DFT results

[transition-state theory on optB88-vdW//r2SCAN+rVV10] bare W(110), bis(diethylamino)silane adsorbed on a full inhibitor layer of butanethiol (bound by BuSH → C4H9* + S* + ½ H2; 2.7 per nm²), less one molecule per cell,, 1.48 nm² cell, gas at 10 Pa (remark: not checked against measurements; with estimated vibrations): base-10 logarithm of the equilibrium fractional coverage of the intact adsorbate at 250 °C, without reactions = 0.0
[ωB97M(2)//PBE0-D3(BJ)] gas-phase reaction HfCp2Cl2 + NH3 → HfCp2Cl(NH2) + HCl (remark: not checked against measurements): ΔH(298 K) of reaction = 92.3 kJ/mol
[LAK] La on Hf's site in a stack of monoclinic HfO2(010) between W(110) electrodes with 5.6 more O per nm², 2.7 Å from the electrode's outer plane at interface 1, at a site bonded to 6 O, 9.4×10¹³ per cm² (remark: one site in one model; not checked against measurements): E^f(E_F = E_F,electrode) with μ_La from dhcp La and μ_Hf from hcp Hf = 0.96 eV
[TASK on r2SCAN+rVV10 geometries] metal–ferroelectric–metal stack (P4mm BaTiO3 (001) film, TiN (001) electrodes, short-circuited), 17 cation planes thick, ending in TiO2, rock-salt TiN strained to fit the film, abrupt single-domain model (remark: the same calculation in r2SCAN+rVV10 missed its lab check; the electrode is strained by up to 6.1%; carriers spilled into the film in r2SCAN+rVV10, so barriers and fields reflect a pinned band edge, not the interface; includes any change in the interface's bonding): electron barrier change ΔΦ_n upon polarization switching (away from the electrode minus toward it) = 0.19 eV
[transition-state theory on r2SCAN+rVV10] Cu2O(100) with 5.6 bridging OH per nm² (a model of copper's native oxide), reaction O-H* + MoOCl4 → O-MoOCl3* + HCl, 1.43 nm² cell, gas at 10 Pa (remark: this method missed its lab check on sticking probabilities; a spin crossing wasn't calculated; an electron probably moves on adsorption; with estimated vibrations): Arrhenius activation energy at 250 °C, relative to the adsorbed state = 0.55 eV, log10 of the frequency factor for reaction of the adsorbed molecule in s⁻¹ at 250 °C = 12.5, common logarithm of the forward reaction rate coefficient (per second, from the adsorbed state) at 250 °C = 7.2
[ωB97M-V/SMD//B3LYP-D4] second transition state in the aqueous cleavage of the Si-Si bond of Si(SiH3)2(OH)-SiH3 (a cluster model of silicon) by F⁻, 2 further explicit waters, etchant at 1 mol/L, associative path; at this point: Si-Si breaks: Si(central)–Si(leaving) Wiberg index = 0.21, IAO-derived charge of the silicon center = 1.04 e, net atomic charge of the leaving Si from IAO population analysis = -0.24 e
[RPBE//r2SCAN+rVV10] a-SiO2 (1.4 free OH nm⁻²), etch step (*O)2SiF2 + HCl(g) → (*O)SiClF2 + *OH (HCl breaking the Si-O back bond; once the site has reacted with 1 HF), site: Si, initial bonds: F 1.58 Å, F 1.58 Å, O 1.59 Å, O 1.60 Å, bond broken: 1.60 Å, cell area: 1.45 nm² (remark: r2SCAN+rVV10 missed its lab check on barriers; one patch of a glass that a learned potential made; one site of one small amorphous model; the surface is metastable, as it has a lower form): E(TS) − E(adsorbed reactants) = 1.26 eV, saddle-point energy relative to the separated-reactant asymptote = 1.39 eV, E_a (reverse) = 0.85 eV, overall reaction barrier, taken as the greatest climb from any state to one after it = 1.39 eV
[B3LYP-D4/C-PCM with no outer waters] aqueous [ZrF3(H2O)5]⁺, distorted square antiprismatic, singlet: highest normal-mode frequency (harmonic) = 3829 cm^-1
[r2SCAN+rVV10] antipolar orthorhombic (Pbca) Hf0.5Zr0.5O2 with Er on 6.25% of the cation sites and compensating vacancies on 1.56% of the O sites, stress-free, one quasi-random Hf15Zr15Er2O63 cell: ECN of Er = 6.4, mean bond length around Er = 2.246 Å, ECN of Hf = 6.8, mean bond length around Hf = 2.133 Å, ECN of Zr = 6.7, mean bond length around Zr = 2.146 Å
[B3LYP-D4/C-PCM] TS3 for Ga–As cleavage by HBr in the GaAs cluster model Ga(OH)2(H2O)-AsH2 in aqueous solution, 3 further explicit waters, etchant at 1 mol/L, its parts already together, a path on which the metal first binds the new group; at this point: Ga-As breaks: gallium–arsenic separation along the bond to the leaving group = 3.002 Å, magnitude of the imaginary wavenumber = 44 cm^-1
[HSE06 hybrid DFT] interstitial hydrogen near the interface between amorphous HfO2 and the underlying amorphous InGaZnO4, on the a-HfO2 side, 1.7 Å from interface 1, bonds to O: 1 at charge +1, 1 at charge -1 (remark: one site in one model): net spin magnetic moment in charge state +1 = 0.00 μ_B, shortest bond length of the H atom, to O, charge state +1 = 0.994 Å, IAO charge on the hydrogen atom (q = +1) = 0.38 e
[RPBE//rev-vdW-DF2] adsorbed TaF3 on ε-TaN(10-11) (N termination) (remark: the same calculation in rev-vdW-DF2 missed its lab check): adsorption energy, with more negative values meaning stronger binding = -3.72 eV, formation energy (reference species: Ta(s), HF(g), H2(g)) = -4.62 eV
[r2SCAN meta-GGA] WSi2 in I4/mmm, interstitial Cl (remark: not checked against measurements; may not be converged with the cell's size): E_f − E_f,min for Cl sites, W-rich limit bounded by zero native defect formation energy = 6.35 eV, E_f − E_f,min for Cl sites, Si-rich limit bounded by zero native defect formation energy = 6.07 eV, ΔE_f relative to the most stable Cl site (midpoint chemical potentials) = 4.97 eV
[HSE06 hybrid DFT] monoclinic InGaZnO4 in P2/m, #10, Mn-for-Ga substitution, cation-ordered cell, M = 3 μB at charge +1, M = 4 μB at charge 0: donor level (0/+) above E_v = 1.05 eV, donor ionization energy (0/+) = 1.97 eV
[transition-state theory on rev-vdW-DF2//r2SCAN+rVV10] bare Ru(0001), tetrakis(ethylmethylamido)hafnium adsorbed on a full inhibitor layer of acetylacetone (enol) (bound by Hacac → C5H7O2* + ½ H2; 2.5 per nm²), less one molecule per cell,, 1.57 nm² cell, gas at 10 Pa (remark: not checked against measurements; with estimated vibrations): base-10 logarithm of the equilibrium fractional coverage of the intact adsorbate at 250 °C, without reactions = -6.7
[rev-vdW-DF2] Al(hfac)(CH3)2 adsorbed on Cu(111), hfac: hexafluoroacetylacetonate (remark: this method missed its lab check): adsorption energy, with more negative values meaning stronger binding = -0.59 eV, ΔE_f (vs. Al(s), CH4(g), H2O(g), HF(g), H2(g)) = 8.57 eV
[RPBE on rescaled r2SCAN geometries] hexagonal Ti2AlN in P63/mmc, #194: E_f = -1.06 eV atom⁻¹
[RPBE//r2SCAN+rVV10] Si(111), with one H on each top Si atom, etch step (*Si)3Si• + COF2(g) → (*Si)3SiF + COF(g) (the dangling bond taking F from COF2), 1.15 nm² cell (remark: not checked against measurements): adsorption energy ΔE_ads of the unreacted species (more negative = more strongly bound) = 0.08 eV, ΔE_rxn with reactants and products at infinite separation = -0.47 eV, ΔE (separated reactants → adsorbed products) = -0.42 eV, desorption energy of the gas-phase product = -0.05 eV
[ωB97M-V/C-PCM//B3LYP-D4] aqueous-phase scission of the germanium–silicon bond in GeH(GeH3)2-SiH3 (a molecular model for SiGe) by the F⁻ ion, reactants plus 3 explicit H2O, etchant conc. 1 M, direct non-adduct route (remark: this method missed its lab check; ωB97M-V's barriers for Ge and SiGe are far above those from measured etch rates): Gibbs free energy of activation ΔG‡ at 25 °C for the greatest climb from the reactants or any previously reached minimum = 179.8 kJ/mol, lg(k/s⁻¹) per bond from Eyring theory at 25 °C and c(etchant) = 1 mol/L = -18.7
[HSE06 hybrid DFT] monoclinic ordered In0.125Al0.875N in Cm, #8, Si-for-N substitution, ordered compound, not a random alloy, Wyckoff site 2a, 4 × Al at d_avg = 1.94 Å (remark: an unsure finite-size correction; the host's gap may be too narrow; not checked against measurements): transition level (+/5+) above E_v = 1.39 eV, transition level (+/5+) below E_c = 3.16 eV
[DFT (PBEsol)] layered Ruddlesden-Popper perovskite Ca3Hf2O7, (001) film at -2% biaxial strain, space group Cmc21, the ideal Ruddlesden-Popper cell's axes a ≤ b, single domain at 0 K and fixed strain (remark: not checked against measurements): Tr(ε_static)/3 = 23.6, out-of-plane static κ = 25.2, static dielectric constant along a = 22.9, b-axis static dielectric constant = 22.9, c-axis static dielectric constant = 25.2
[HSE06 hybrid DFT] tetragonal Hf2GaSb3 in P-4m2, #115, r2SCAN lattice parameters and atomic positions: areal ballistic conductance for transport normal to the (001) plane = 0.165 ×10¹⁵ S/m², areal ballistic conductance for transport normal to the (100) plane = 0.456 ×10¹⁵ S/m², areal ballistic conductance for transport normal to the (110) plane = 0.404 ×10¹⁵ S/m², areal ballistic conductance for transport normal to the (101) plane = 0.420 ×10¹⁵ S/m², areal ballistic conductance for transport normal to the (111) plane = 0.391 ×10¹⁵ S/m²
[r2SCAN meta-GGA] O at an interstitial site in amorphous In-Ga-Zn oxide (In:Ga:Zn = 3:2:1 at. ratio), peroxide configuration when the defect charge is 0, one O coordinated to In at 2.13 and 2.27 Å, the other to In at 2.23, 2.25 and 2.34 Å (remark: a learned potential made the glass; not checked against measurements, and a related check on crystals missed; a single hole may be bound too weakly; one site in one model): acceptor level (-/0) below E_c = 0.73 eV, double acceptor level (2-/-) below E_c = 0.94 eV, acceptor ionization energy (-/0) = 0.63 eV, double acceptor level (2-/-) above E_v = 0.43 eV
[r2SCAN + transition-state theory with a kT/h prefactor] regular Al-O bond near the interface of Al2O3 on Ga-terminated GaAs(001), 1.2 Å into the amorphous Al2O3 from interface 1, the upper cation-terminated (001) face of GaAs against Al2O3, total charge 0, reaction: Al-O + HF → Al-F + H-O (remark: one path at one site in one model; the bonds that change differ from those named; may include a change elsewhere in the stack; not checked against measurements): zero-point-corrected log10 of the reverse reaction rate in s⁻¹ at 125 °C = -6.4, zero-point-corrected log10 of the reverse reaction rate in s⁻¹ at 400 °C = 1.7
[LAK on r2SCAN geometries] amorphous phase of In-Ga-Zn-O with 1:1:2 cation stoichiometry, O atom (bonded to 1 In and 3 Zn; 3.91 Å from the defect) at an O vacancy holding two H (charge +2; as one H on metal and a hydroxyl; the missing O was bonded to 2 In and 2 Zn; nearest metals In at 2.0 Å, Zn at 2.5 Å, In at 2.8 Å, Zn at 3.1 Å and Zn at 3.5 Å) (remark: such values missed their lab check; a learned potential made the glass): nuclear quadrupole coupling constant C_Q of ¹⁷O = -2.44 MHz
[r2SCAN+rVV10] polar o-phase of HfO2 (Pca2₁), stress-free, uniform polarization reversal with oxygen crossing the cation planes, through Pbcm (remark: this method missed its lab check; real films switch at far lower fields): intrinsic coercive field from max. dE/dP along the path, forward switching = 17.5 MV/cm, backward intrinsic coercive field (maximum-slope estimate from the switching path) = 17.5 MV/cm
[RPBE + defect scattering theory] NiSi in Pnma, Sb on Si's site (remark: not checked against measurements): direction-averaged residual resistivity per atomic percent in the dilute limit = 2.38 μΩ cm per at.%
[HSE06-D3(BJ)//r2SCAN+rVV10] fluorinated β-Ga2O3(010) with 11.6 F/nm², ligand transfer F* + SiHCl(CH3)2 → Cl* + SiHF(CH3)2, which hands Cl to a top Ga atom (originally bonded to 3 F and 2 O), 1.37 nm² slab cell (remark: r2SCAN+rVV10 missed its lab check on barriers; the surface is metastable, as it has a lower form): forward activation barrier starting from the adsorbed reactant = 0.64 eV, saddle-point energy relative to the separated reactants = -0.42 eV, E_TS − E_products(ads) = 0.09 eV
[r2SCAN+rVV10] freestanding (001)-oriented ZrO2 thin film 8 cation layers thick, cut from the ferroelectric orthorhombic Pca2_1 phase, polar axis [001], no adsorbates, faces labeled by the initial (as-cut) polarization direction (remark: not checked against measurements; the film left that phase as it relaxed, and what it became depends on the search): average bond length in cation layer 7 from the positive polar surface = 2.105 Å, average bond length in cation layer 8 from the positive polar surface = 2.050 Å
[PBE0-D3(BJ)] gaseous AsCl2(OEt): r(As-Cl) between the central atom and the ligand = 2.194 Å, r(As-O) between the central atom and the ligand = 1.741 Å, q(As) of the central atom, IAO = 0.98 e, QTAIM atomic charge q(As) at the central atom = 1.55 e
[LAK on r2SCAN geometries] amorphous phase of In-Ga-Zn-O with 2:1:2 cation stoichiometry, Ga atom (bonded to 5 O; 2.94 Å from the defect) at interstitial H (charge -1; as a hydroxyl; nearest metals Ga at 2.4 Å, Zn at 2.4 Å, Zn at 2.6 Å, Zn at 2.7 Å and Zn at 2.9 Å) (remark: such values missed their lab check; a learned potential made the glass; metals trap two of the electrons, and in HSE06 such forms are almost never as stable as charge +1; includes a lasting rearrangement of the glass): C_Q (e²qQ/h) of ⁷¹Ga = -12.8 MHz
[LDA on r2SCAN geometries] Rh in Fm-3m, slip by 1/6[11-2] on (111), beside an intrinsic fault, as in twinning (remark: not checked against measurements): unstable stacking fault energy γ_usf relative to the perfect crystal, relaxed only along the fault normal = 701 mJ/m², generalised planar fault energy at full slip, measured from the fault-free crystal, with relaxation restricted to the normal direction = 223 mJ/m²